Calculated properties

ordered Zr₀.₅Ti₀.₅Se₁.₅Te₀.₅ [Pm], neutral Zr antisite on the Ti site, 24-atom cell, chemical potentials of the pure elements by PBE+D3(BJ) => defect formation energy -0.63 eV
CuGa₂, (110)-oriented film, approximately 10 Å thick, with Pt on the outermost Ga sites by LDA => calculated band gap 0.00 eV
Sn₃Ge₄SeTe₆ [Cm], Ga substituting for Ge (site 1 of 4), 1/12 substitution by PBEsol (remark: doubtful) => substitution energy -0.08 eV
ordered TaWSe₂.₅Te₁.₅ [P3m1] by PBE+D3(BJ) => lattice constant a 3.408 Å, lattice constant c 26.30 Å
fcc nickel by AM05 => density of states within about 0.4 eV of the Fermi level 1.487 states/eV per atom, spin polarisation near the Fermi level -69.41 %, largest spin moment on one atom 0.684 μB [observed: ordered moment = 0.6 μB (fcc, for Ni, 0 K, neutron diffraction)]
InYN₂ [Imm2] by HSEsol => calculated widest gap near the Fermi level 0.756 eV, calculated gap between filled and empty levels 0.756 eV
Co₂AsI [P6̄m2], (112̄0)-oriented surface, 7.2 Å slab by BLYP => density of states within about 0.2 eV of the Fermi level 1.224 states/eV per atom
Li2TaNbO6 [R3] by PBE (remark: doubtful) => mean electron mass 3.18 electron masses
MoTiSe₂Te₂ [P3m1], As substituting for Te (next to 3 Ti), 1/8 substitution by rev-vdW-DF2 => density of states within about 0.4 eV of the Fermi level 0.493 states/eV per atom
wurtzite tin carbide [P6₃mc], Sb substituting for Sn, 1/18 substitution by PBEsol => lattice constant a 3.554 Å, lattice constant c 5.821 Å, mean distance from the doped site to its 4 nearest neighbours 2.158 Å, change in volume per atom 0.506 %
ZnPdTi₂ [P4mm] by PET-OMat-S (machine-learned potential) => bulk modulus 125 GPa
NbSiC₂ [P6₃mc], neutral vacancy on the Nb sublattice, 32-atom host supercell by PBE => mean outward shift of the defect site's first shell of neighbours 0.104 Å, largest shift of a host atom 0.110 Å
HgK₂O₂ [I4/mmm], (100)-oriented surface, 7.8 Å slab by PBEsol => electron affinity 1.46 eV
MoHfN₂ [P6̄m2] by PBE => density of states within about 0.2 eV of the Fermi level 0.616 states/eV per atom, mean Fermi velocity 2.817 10⁵ m/s
TiGeO4 [I41/a], (001) surface, 5.1 Å film by PBEsol => ionization potential 7.49 eV
wurtzite aluminum nitride [P6₃mc] by r²SCAN (remark: doubtful: it includes the strain energy of another functional's geometry) => energy of formation -1.69 eV per atom [observed: formation enthalpy = -318 kJ/mol (hexagonal, 298 K)]